1. surface reaction AlH2* → AlH* + H* over η2-CuAl(001) (Al/Cu termination, b < c < a setting): harmonic transition-state theory on r²SCAN+rVV10//rev-vdW-DF2 (remark: the same calculation in rev-vdW-DF2 missed its lab check on barriers) log10 of the forward rate coefficient in s⁻¹ at 200 °C 7.1, log10 of the forward rate coefficient in s⁻¹ at 300 °C 8.2, log10 of the forward rate coefficient in s⁻¹ at 400 °C 9.0, log10(k_rev/s⁻¹) at 300 °C, per site at unit coverages 9.8
2. the reaction SiH2I2* → SiH2I* + I* on Si-terminated C54-TiSi2(111) precovered with 8.8 Si per nm², 1.36 nm² cell: harmonic transition-state theory on RPBE//rev-vdW-DF2 (remark: the reactant is unbound in this method, so this means little) log10 of the forward rate coefficient in s⁻¹ at 200 °C 6.6, log10 of the forward rate coefficient in s⁻¹ at 300 °C 7.6, log10 of the forward rate coefficient in s⁻¹ at 400 °C 8.3
3. reaction Rh(MeCp)(chd)* + O* → Rh(cyclo[CH2CHCHCHCHCH])(MeCp)* + OH* on Rh(211) precovered with 7.9 O per nm², 1.78 nm² cell, chd: 1,3-cyclohexadiene: harmonic transition-state theory on optB88-vdW//rev-vdW-DF2 (remark: the same calculation in rev-vdW-DF2 missed its lab check on clean surfaces' barriers; the layer rearranges into a higher form than its reference, and a lower one may exist; an adsorbate's ring lies on the surface, and has nearly left its metal; may be too fast, as any rise to the separated fragments isn't counted) log₁₀(k1/s⁻¹), forward step, per site with θ = 1 for each adsorbed reactant, T = 200 °C 3.5, log₁₀(k1/s⁻¹), forward step, per site with θ = 1 for each adsorbed reactant, T = 300 °C 5.0, log₁₀(k1/s⁻¹), forward step, per site with θ = 1 for each adsorbed reactant, T = 400 °C 6.1
4. H elimination from Mo((CH3)3CN)2(N(CH3)2)2* to Mo((CH3)3CN)2(CH3NCH2)(N(CH3)2)* + H* on the Mo(321) slab precovered by 5.4 CH3 species per nm², 1.67 nm² of surface per periodic cell: harmonic transition-state theory on r²SCAN+rVV10//rev-vdW-DF2 (remark: the same calculation in rev-vdW-DF2 missed its lab check on clean surfaces' barriers; the layer rearranges into a higher form than its reference, and a lower one may exist; an adsorbed state may be short-lived; the barrier may be far too high, as the path may not begin at the reactant's lowest pose; the search may have missed a lower arrangement of the layer; may be too fast, as any rise to the separated fragments isn't counted) log10 of the forward rate coefficient in s⁻¹ at 200 °C 2.2, log10 of the forward rate coefficient in s⁻¹ at 300 °C 4.0, log10 of the forward rate coefficient in s⁻¹ at 400 °C 5.3
5. elementary step Si2H6(ads) + F(ads) → SiH3SiH2(ads) + HF(ads) on tetragonal MoSi2(112) (Si termination) precovered with 14.5 F nm⁻², 1.24 nm² of surface per periodic cell: harmonic transition-state theory on rev-vdW-DF2 (remark: this method missed its lab check on clean surfaces' barriers; the surface itself rearranges; the layer rearranges into a lower form than its reference; the layer has a lower arrangement that the search missed; the barrier may be too high, as the path starts above the reactants' lowest state; the layer rearranges into a higher form than its reference, and a lower one may exist; may include a further rebuilding of the surface) log₁₀(k1/s⁻¹), forward step, per site with θ = 1 for each adsorbed reactant, T = 200 °C -16.8, log₁₀(k1/s⁻¹), forward step, per site with θ = 1 for each adsorbed reactant, T = 300 °C -11.7, log₁₀(k1/s⁻¹), forward step, per site with θ = 1 for each adsorbed reactant, T = 400 °C -8.1
6. reaction Al(iPr-amd)(CH3)2* → Al(iPr-amd)(CH3)* + CH3* on Al/Cu-terminated θ-CuAl2(101), iPr-amd: N,N'-diisopropylacetamidinate: harmonic transition-state theory on optB88-vdW//rev-vdW-DF2 (remark: the same calculation in rev-vdW-DF2 missed its lab check on barriers; an earlier saddle may be higher; no saddle was found on the path) log10 of the forward rate coefficient in s⁻¹ at 200 °C 9.5, log10 of the forward rate coefficient in s⁻¹ at 300 °C 10.2, log10 of the forward rate coefficient in s⁻¹ at 400 °C 10.7, log10(k_rev/s⁻¹) at 300 °C, per site at unit coverages 5.4, log10 of the fraction of gas-phase collisions with the surface that lead to reaction at 300 °C -0.6
7. elementary step WO(C2H5)F3* + * → WO(C2H4)F3* + H* on W(110): harmonic transition-state theory on optB88-vdW//rev-vdW-DF2 (remark: the same calculation in rev-vdW-DF2 missed its lab check on barriers) log10 of the forward rate coefficient in s⁻¹ at 200 °C 5.7, log10 of the forward rate coefficient in s⁻¹ at 300 °C 6.9, log10 of the forward rate coefficient in s⁻¹ at 400 °C 7.8, log10(k_rev/s⁻¹) at 300 °C, per site at unit coverages 0.1
8. reaction Ir(EtCp)* + H* → Ir* + EtCpH* on Ir(100), EtCpH: 1-ethylcyclopentadiene: harmonic transition-state theory on r²SCAN+rVV10//rev-vdW-DF2 (remark: the same calculation in rev-vdW-DF2 missed its lab check on barriers; only an estimate, as no saddle converged) log₁₀(k1/s⁻¹), forward step, per site with θ = 1 for each adsorbed reactant, T = 200 °C -22.2, log₁₀(k1/s⁻¹), forward step, per site with θ = 1 for each adsorbed reactant, T = 300 °C -15.8, log₁₀(k1/s⁻¹), forward step, per site with θ = 1 for each adsorbed reactant, T = 400 °C -11.4, log10(k_rev/s⁻¹) at 300 °C, per site at unit coverages -6.7
9. the reaction Ru(EtCp)(dmpd)* → Ru(cyclo[C(CH2CH3)CCHCHCH])(dmpd)* + H* on Ru(10-15) precovered with 1.2 (EtCp) per nm², 1.69 nm² cell, dmpd: 2,4-dimethylpentadienyl: harmonic transition-state theory on optB88-vdW//rev-vdW-DF2 (remark: the same calculation in rev-vdW-DF2 missed its lab check on clean surfaces' barriers; may be too fast, as any rise to the separated fragments isn't counted) log10 of the forward rate coefficient in s⁻¹ at 200 °C 1.3, log10 of the forward rate coefficient in s⁻¹ at 300 °C 3.2, log10 of the forward rate coefficient in s⁻¹ at 400 °C 4.6, log10 γ (reaction probability per gas-phase collision with the surface, no blocking by the layer, 300 °C) 0.0
10. the reaction CH2C(C)CH2* → CH2CC* + CH2* on Al-terminated NiAl(100): harmonic transition-state theory on optB88-vdW//rev-vdW-DF2 (remark: the same calculation in rev-vdW-DF2 missed its lab check on barriers) log10 of the forward rate coefficient in s⁻¹ at 200 °C -4.7, log10 of the forward rate coefficient in s⁻¹ at 300 °C -1.4, log10 of the forward rate coefficient in s⁻¹ at 400 °C 0.8, log10(k_rev/s⁻¹) at 300 °C, per site at unit coverages -1.6
11. reaction Al(CH3CH(CH2)CH3)2Cl* → Al(CH3CH(CH2)CH3)Cl* + CH3CH(CH2)CH3* on Al-terminated D023-ZrAl3(110): harmonic transition-state theory on optB88-vdW//rev-vdW-DF2 (remark: the same calculation in rev-vdW-DF2 missed its lab check on barriers; no saddle, as the path falls straight to the products) log10 of the forward rate coefficient in s⁻¹ at 200 °C 13.0, log10 of the forward rate coefficient in s⁻¹ at 300 °C 13.1, log10 of the forward rate coefficient in s⁻¹ at 400 °C 13.0, log10(k_rev/s⁻¹) at 300 °C, per site at unit coverages 9.7, log10 of the fraction of gas-phase collisions with the surface that lead to reaction at 300 °C 0.0
12. the reaction CH3CH(CH3)NH* → CH3CH(CH3)N* + H* on Ni/Si-terminated NiSi(010) (axes b < a < c): harmonic transition-state theory on rev-vdW-DF2 (remark: this method missed its lab check on barriers) log10 of the forward rate coefficient in s⁻¹ at 200 °C 4.1, log10 of the forward rate coefficient in s⁻¹ at 300 °C 5.7, log10 of the forward rate coefficient in s⁻¹ at 400 °C 6.9, log10(k_rev/s⁻¹) at 300 °C, per site at unit coverages 2.7
13. the reaction cyclo[C(CH3)CH2CH2CH2CH]* → cyclo[C(CH3)CH2CH2CHCH]* + H* on Si-terminated HfSi(210) (axes b < c < a): harmonic transition-state theory on rev-vdW-DF2 (remark: this method missed its lab check on barriers) log10 of the forward rate coefficient in s⁻¹ at 200 °C 5.0, log10 of the forward rate coefficient in s⁻¹ at 300 °C 6.4, log10 of the forward rate coefficient in s⁻¹ at 400 °C 7.4, log10(k_rev/s⁻¹) at 300 °C, per site at unit coverages 9.7, log10 of the fraction of gas-phase collisions with the surface that lead to reaction at 300 °C -2.8
14. SiH3N(C(CH3)(NCH(CH3)2))(CH(CH3)2)* decomposition to SiH3* and iPr-amd* on CoSi(100) with Co/Si termination, iPr-amd: N,N'-diisopropylacetamidinate: harmonic transition-state theory on RPBE//rev-vdW-DF2 (remark: a lower, chelated state may have been missed; a lower path, on which other bonds change too, may exist; it probably has a faster way to split) log10 of the forward rate coefficient in s⁻¹ at 200 °C -5.8, log10 of the forward rate coefficient in s⁻¹ at 300 °C -2.6, log10 of the forward rate coefficient in s⁻¹ at 400 °C -0.4
15. reaction H2O* + Cl* → HCl* + OH* on Al-terminated Ni2Al3(10-11): harmonic transition-state theory on r²SCAN+rVV10//rev-vdW-DF2 (remark: the same calculation in rev-vdW-DF2 missed its lab check on barriers; a lower minimum lies just before the saddle) log₁₀(k1/s⁻¹), forward step, per site with θ = 1 for each adsorbed reactant, T = 200 °C 5.0, log₁₀(k1/s⁻¹), forward step, per site with θ = 1 for each adsorbed reactant, T = 300 °C 6.4, log₁₀(k1/s⁻¹), forward step, per site with θ = 1 for each adsorbed reactant, T = 400 °C 7.5
16. dissociation of adsorbed Si2Cl6 into SiCl2SiCl3* and Cl* on Si-terminated TaSi2(10-12) bearing 6.5 CH3 per nm², 1.53 nm² of surface per periodic cell: harmonic transition-state theory on rev-vdW-DF2 (remark: this method missed its lab check on clean surfaces' barriers; the surface itself rearranges; the barrier may be too low, as DFT didn't follow the whole path; may be too fast, as any rise to the separated fragments isn't counted) log10 of the forward rate coefficient in s⁻¹ at 200 °C 6.4, log10 of the forward rate coefficient in s⁻¹ at 300 °C 7.6, log10 of the forward rate coefficient in s⁻¹ at 400 °C 8.5, log10 γ (reaction probability per gas-phase collision with the surface, no blocking by the layer, 300 °C) -5.6